Calculated properties

Crystal	Symmetry	Theory	ΔE_f [eV/atom]
ZnB₂GeO₆	R-3	RPA@r2SCAN	-2.23